First-principles data

[r²SCAN] Ni2Pd3 (I4/mmm): highest zone-centre line's slope with pressure = 3.11 cm⁻¹ per GPa, highest zone-centre line's Grüneisen parameter = 2.31, highest Raman-active line's slope with pressure = 2.97 cm⁻¹ per GPa, least Grüneisen parameter of a zone-centre line above 50 cm⁻¹ = 1.56, bulk modulus under hydrostatic pressure = 174 GPa, highest vibration at Γ, without the longitudinal shift = 234 cm⁻¹
[r²SCAN] La2Co4Cu5Ag (Pmmm): highest zone-centre line's slope with pressure = 4.87 cm⁻¹ per GPa, highest zone-centre line's Grüneisen parameter = 1.97, highest Raman-active line's slope with pressure = 4.70 cm⁻¹ per GPa, least Grüneisen parameter of a zone-centre line above 50 cm⁻¹ = 0.82, bulk modulus under hydrostatic pressure = 109 GPa, highest vibration at Γ, without the longitudinal shift = 269 cm⁻¹